Zn2TiO4 (P4322), Te substituting for Zn (6-fold site), 1 in 8 | GGA-PBEsol (remark: doubtful: the moment doesn't fit the electron count, so bands are partly filled on this k-mesh) | total magnetic moment per cell: 1.889 μ_B | maximum local spin moment: 0.349 μ_B
GaTi₂Si₂ (C2/m, No. 12) | GGA-PBEsol | calculated energy gap: 0.0 eV